Simulation summary

With r2SCAN, we obtain for Ba6PdAg2Au in P21/c a mean Bader charge (Ba) of 1.04 e, a mean Bader charge (Pd) of -1.67 e, a mean Bader charge (Ag) of -1.50 e and a mean Bader charge (Au) of -1.54 e.

Calculations on CaGd2O4 in Cmcm with r2SCAN yield a mean Bader charge (Ca) of 1.59 e, a mean Bader charge (Gd) of 2.07 e and a mean Bader charge (O) of -1.43 e.

Calculations on Y3AgIn2 in P-3m1 with r2SCAN yield a mean Bader charge (Y) of 1.51 e, a mean Bader charge (Ag) of -1.36 e and a mean Bader charge (In) of -1.58 e.

Calculations on NbMnNi4 in C2/m with r2SCAN yield a mean Bader charge (Nb) of 1.18 e, a mean Bader charge (Mn) of 0.55 e and a mean Bader charge (Ni) of -0.43 e.

Calculations on Hf7Co2As2 in Imm2 with r2SCAN yield a mean Bader charge (Hf) of 1.18 e, a mean Bader charge (Co) of -2.32 e and a mean Bader charge (As) of -1.80 e.

Calculations on AuIn2Te4 in P3m1 with r2SCAN+rVV10 yield a mean Bader charge (Au) of -0.26 e, a mean Bader charge (In) of 0.84 e and a mean Bader charge (Te) of -0.35 e.

With r2SCAN+U, we obtain for CaZrV2O7 in C2 a mean Bader charge (Ca) of 1.61 e, a mean Bader charge (Zr) of 2.70 e, a mean Bader charge (V) of 2.16 e and a mean Bader charge (O) of -1.23 e.

With r2SCAN, we obtain for ZrAs2 in P4/nmm a mean Bader charge (Zr) of 1.72 e and a mean Bader charge (As) of -0.86 e.

Calculations on HfZrTa2Sn2 in I4mm with r2SCAN yield a mean Bader charge (Hf) of 1.30 e, a mean Bader charge (Zr) of 1.32 e, a mean Bader charge (Ta) of 0.19 e and a mean Bader charge (Sn) of -1.50 e.

With r2SCAN, we obtain for Ag2Au2Zn in Cmc21 a mean Bader charge (Ag) of 0.14 e, a mean Bader charge (Au) of -0.42 e and a mean Bader charge (Zn) of 0.55 e.

With r2SCAN, we obtain for Fe2NiPt5 in Pbam a mean Bader charge (Fe) of 0.99 e, a mean Bader charge (Ni) of 0.33 e and a mean Bader charge (Pt) of -0.46 e.

Calculations on K2AcSbTe4 in P2/m with r2SCAN+rVV10 yield a mean Bader charge (K) of 0.79 e, a mean Bader charge (Ac) of 1.90 e, a mean Bader charge (Sb) of 0.75 e and a mean Bader charge (Te) of -1.06 e.

With r2SCAN, we obtain for Ba3Sr4Ca3 in Pm a mean Bader charge (Ba) of 0.47 e, a mean Bader charge (Sr) of 0.31 e and a mean Bader charge (Ca) of -0.88 e.

Calculations on Pr5C2Cl9 in P-1 with r2SCAN yield a mean Bader charge (Pr) of 1.95 e, a mean Bader charge (C) of -1.35 e and a mean Bader charge (Cl) of -0.78 e.

Calculations on Sc7Sb2Te2 in Imm2 with r2SCAN yield a mean Bader charge (Sc) of 1.20 e, a mean Bader charge (Sb) of -2.43 e and a mean Bader charge (Te) of -1.78 e.

Calculations on Y2Cr2O7 in C2/m with r2SCAN+U yield a mean Bader charge (Y) of 2.28 e, a mean Bader charge (Cr) of 2.05 e and a mean Bader charge (O) of -1.24 e.

With r2SCAN, we obtain for Sc6Ge2SbSe3 in C2/m a mean Bader charge (Sc) of 1.62 e, a mean Bader charge (Ge) of -1.91 e, a mean Bader charge (Sb) of -1.59 e and a mean Bader charge (Se) of -1.44 e.

With r2SCAN, we obtain for Y5CS4 in I4/mmm a mean Bader charge (Y) of 1.77 e, a mean Bader charge (C) of -2.29 e and a mean Bader charge (S) of -1.64 e.

With r2SCAN, we obtain for SrGa4 in I4/mmm a mean Bader charge (Sr) of 1.38 e and a mean Bader charge (Ga) of -0.34 e.

Calculations on ScZrNiPt in F-43m with r2SCAN yield a mean Bader charge (Sc) of 1.60 e, a mean Bader charge (Zr) of 1.60 e, a mean Bader charge (Ni) of -1.06 e and a mean Bader charge (Pt) of -2.15 e.

With r2SCAN+rVV10, we obtain for NaH2I3 in Cmc21 a mean Bader charge (Na) of 0.86 e, a mean Bader charge (H) of -0.02 e and a mean Bader charge (I) of -0.27 e.

Calculations on Fe3Al in P4/mmm with r2SCAN yield a mean Bader charge (Fe) of -0.45 e and a mean Bader charge (Al) of 1.34 e.

Calculations on CdTh(PO4)2 in P-1 with r2SCAN yield a mean Bader charge (Cd) of 1.48 e, a mean Bader charge (Th) of 2.94 e, a mean Bader charge (P) of 3.87 e and a mean Bader charge (O) of -1.52 e.

Calculations on CaRu4Ge6 in I-42m with r2SCAN yield a mean Bader charge (Ca) of 1.41 e, a mean Bader charge (Ru) of -0.55 e and a mean Bader charge (Ge) of 0.13 e.

Calculations on C12H14O4Zn in Cc with r2SCAN+rVV10 yield a mean Bader charge (Zn) of 1.41 e, a mean Bader charge (H) of 0.01 e, a mean Bader charge (C) of 0.30 e and a mean Bader charge (O) of -1.27 e.

Calculations on K3SrCe2S6 in C2/m with r2SCAN+rVV10 yield a mean Bader charge (K) of 0.81 e, a mean Bader charge (Sr) of 1.52 e, a mean Bader charge (Ce) of 1.96 e and a mean Bader charge (S) of -1.31 e.

With r2SCAN, we obtain for Zr6CuO in P-1 a mean Bader charge (Zr) of 0.51 e, a mean Bader charge (Cu) of -1.57 e and a mean Bader charge (O) of -1.49 e.

With r2SCAN, we obtain for NbPt8Zn2 in C2/m a mean Bader charge (Nb) of 1.74 e, a mean Bader charge (Pt) of -0.39 e and a mean Bader charge (Zn) of 0.71 e.

Calculations on K2SbF5 in P21/c with r2SCAN yield a mean Bader charge (K) of 0.90 e, a mean Bader charge (Sb) of 2.18 e and a mean Bader charge (F) of -0.80 e.

With r2SCAN, we obtain for CrRh4Ga3 in R-3m a mean Bader charge (Cr) of 0.97 e, a mean Bader charge (Rh) of -0.70 e and a mean Bader charge (Ga) of 0.61 e.

With r2SCAN, we obtain for RuSi2 in Cmce a mean Bader charge (Ru) of -1.00 e and a mean Bader charge (Si) of 0.50 e.

Calculations on FrCeAgS3 in Cmcm with r2SCAN+rVV10 yield a mean Bader charge (Fr) of 0.83 e, a mean Bader charge (Ag) of 0.30 e, a mean Bader charge (Ce) of 1.94 e and a mean Bader charge (S) of -1.02 e.